Within DD-r2SCANH with spin-orbit coupling, TaMgLu₂O₅N (P2₁, No. 4) is found to have an energy by which the lowest direct gap exceeds the band gap with the DD-r2SCANH functional of 0.12 eV.
Lu₂B₄O₉ (P-1, No. 2) was studied in DD-r2SCANH with spin-orbit coupling, where its energy by which the lowest direct gap exceeds the band gap with the DD-r2SCANH functional equals 0.11 eV.
germanium disulfide (P6₂22, No. 180) was studied in DD-r2SCANH with spin-orbit coupling, where its energy by which the lowest direct gap exceeds the band gap with the DD-r2SCANH functional equals 0.09 eV.
Within DD-r2SCANH with spin-orbit coupling, yttrium oxide (I-42d, No. 122) is found to have an energy by which the lowest direct gap exceeds the band gap with the DD-r2SCANH functional of 0.14 eV.
gamma-germanium nitride was studied in DD-r2SCANH with spin-orbit coupling, where its energy by which the lowest direct gap exceeds the band gap with the DD-r2SCANH functional equals 0.05 eV.
Within DD-r2SCANH with spin-orbit coupling, TlKBr₄ (Pnna, No. 52) is found to have an energy by which the lowest direct gap exceeds the band gap with the DD-r2SCANH functional of 0.00 eV.
aluminum phosphate (P-43m, No. 215) was studied in DD-r2SCANH, where its energy by which the lowest direct gap exceeds the band gap with the DD-r2SCANH functional equals 1.04 eV.
LaMgGaTe4 (I-4) was studied in DD-r2SCANH with spin-orbit coupling, where its energy by which the lowest direct gap exceeds the band gap with the DD-r2SCANH functional equals 0.00 eV.
Within DD-r2SCANH with spin-orbit coupling, PaInO₄ (P2/c, No. 13) is found to have an energy by which the lowest direct gap exceeds the band gap with the DD-r2SCANH functional of 0.18 eV.
TiAlScSrO₆ (P2₁/c, No. 14) was studied in DD-r2SCANH with spin-orbit coupling, where its energy by which the lowest direct gap exceeds the band gap with the DD-r2SCANH functional equals 0.06 eV.
Within DD-r2SCANH with spin-orbit coupling, GaNaSe₂ (I4/mcm, No. 140) is found to have an energy by which the lowest direct gap exceeds the band gap with the DD-r2SCANH functional of 0.18 eV.
SnPbRb₂ (C2/c, No. 15) was studied in DD-r2SCANH with spin-orbit coupling, where its energy by which the lowest direct gap exceeds the band gap with the DD-r2SCANH functional equals 0.11 eV.
bismuth niobate (Imm2, No. 44) was studied in DD-r2SCANH with spin-orbit coupling, where its energy by which the lowest direct gap exceeds the band gap with the DD-r2SCANH functional equals 0.44 eV.